{"formula": "near-interfacial (V_O + 2 F) defect in the a-Al2O3/bixbyite In2O3(001) heterostructure", "case": "1.2 Å deep in a-Al2O3, measured from interface 1", "xc": "DFT (r2SCAN)", "remark": "one site in one model; a lower structure may be missing; not checked against measurements", "binding energy (positive if bound) relative to 2 separate atoms of interstitial F 5.2 Å into the amorphous Al2O3 (Fermi level at the VBM of bixbyite In2O3) [eV]": 1.81, "binding energy (positive if bound) relative to 2 separate atoms of interstitial F 5.2 Å into the amorphous Al2O3 (Fermi level at mid-gap of bixbyite In2O3) [eV]": 1.81, "binding energy (positive if bound) relative to 2 separate atoms of interstitial F 5.2 Å into the amorphous Al2O3 (Fermi level at the CBM of bixbyite In2O3) [eV]": 1.81}